Calculations on MoO2Cl2 adsorbed on a full inhibitor layer of p-toluidine (bound by toluidine → C7H8N* + ½ H2; 5.6 per nm²) on pristine TiN(100) (cell footprint 1.78 nm², gas pressure set to 10 Pa) with transition-state theory on optB88-vdW//r2SCAN+rVV10 (remark: not checked against measurements; with estimated vibrations) yield a common logarithm of the fraction of sites occupied by the intact molecule at equilibrium at 400 °C, disregarding reactions of -9.0.
Calculations on (cyclopentadienyl)trimethoxohafnium adsorbed on a full inhibitor layer of (dimethylamino)trimethylsilane (bound by SiMe3(NMe2) + H* → SiC3H9* + C2H7N; 2.5 per nm²), less one molecule per cell, on non-crystalline HfO<sub>2</sub> with 6.7 surface OH groups per square nanometer (cell footprint 1.19 nm², gas pressure set to 10 Pa) with transition-state theory on r2SCAN+rVV10 (remark: not checked against measurements; one patch of a glass that a learned potential made; with estimated vibrations) yield a common logarithm of the fraction of sites occupied by the intact molecule at equilibrium at 250 °C, disregarding reactions of -3.9.